HSE gives the (010) surface plane of InGa$_{2}$PSb$_{2}$ (Cm) (4.2 Å slab) a specific surface energy of 0.39 J/m^2.
r2SCAN+rVV10 gives a neutral lead monovacancy (V$_{Pb}$) (4-fold site) in Pb$_{4}$F$_{7}$I (Cmcm) (24-atom cell, μ$_{i}$ = μ$_{i}$(pure element)) an E$_{f}$ of 5.81 eV.
GGA-PBEsol gives the (001) surface plane of YWN$_{3}$ (Cmcm) (12.0 Å slab) a conduction band minimum below the vacuum level of 4.93 eV.
revPBE0 predicts that β-Ge$_{3}$N$_{4}$ has a theoretical largest gap near E$_{F}$ of 4.512 eV and a theoretical HOMO-LUMO energy gap ΔE$_{HL}$ of 4.512 eV.
rev-vdW-DF2 predicts that a neutral Hf-on-Ir antisite in ScHfIrPd (F-43m) (32-atom cell, from the pure elements) (remark: doubtful: it includes the strain energy of another functional's geometry) has an E$_{f}$ of 3.25 eV.
HSE predicts that AgCd$_{2}$GaSe$_{4}$ (Fmm2) has a cell length a of 8.615 Å, a b of 8.614 Å, a unit-cell edge length c of 11.66 Å, a density ρ of 5.514 g/cc, an average nearest-neighbour interatomic distance of 2.513 Å and a mean bond length at the Ga site for 4-fold coordination of 2.423 Å. When AgCd2GaSe4 (orthorhombic wurtzite superstructure) is measured, the density is 5.763 g/cm³ (calculated from lattice parameters).
GGA-PBEsol predicts that the (010) surface plane of CoCrP$_{2}$ (Pmc2$_{1}$) (11.5 Å slab) has a DOS within ~0.2 eV of E$_{F}$ of 0.867 states/eV per atom, a spin polarization near the Fermi level of -34.55 % and a largest on-site spin moment of 0.503 Bohr magnetons.
HSE predicts that a neutral barium interstitial (Ba$_{i}$) in BaSi$_{2}$ (P6/mmm) (36-atom host supercell) has a DOS within ~0.4 eV of E$_{F}$ of 0.408 states/eV per atom.
r²SCAN gives Ir6Cu6Al11Ga (Cm) (far pair) (remark: doubtful: the cells may differ in a second way, such as a distortion that only some of them made, so their differences needn't come from the stated change) an energy change ΔE on forming the pair from isolated defects of 0.008 eV.
HSE gives the (100) surface plane of Nb$_{8}$In (I4/mmm) (9.8 Å slab) a theoretical E$_{gap}$ of 0.00 eV.
r²SCAN gives a neutral nickel monovacancy (V$_{Ni}$) in NbRhNi$_{4}$ (F-43m) (24-atom host supercell) a DOS within ~0.4 eV of E$_{F}$ of 1.182 states/eV per atom.
TASK gives a 2D sheet of Te$_{2}$O$_{3}$F$_{2}$ (P-1) (2 layers thick) a valence band maximum below the vacuum level of 7.46 eV.